Simulation summary

Calculations on Bi substituting for Ta (3-fold site) in Ta2NbN3 (space group P-6) (16.7% Bi) with GGA-PBE yield a lattice constant a of 5.347 Å, a lattice constant c of 2.906 Å, a mean distance from the doped site to its 3 nearest neighbours of 2.329 Å and a change in volume per atom of 3.822 %.
Calculations on neutral Vac$_{Br}$ in a sheet of CdBr$_2$ (cell size N$_{atoms}$ = 36) with GGA-PBEsol (remark: doubtful: a missing or small moment may come from starting with too little spin, or none) yield a work function of 4.53 eV.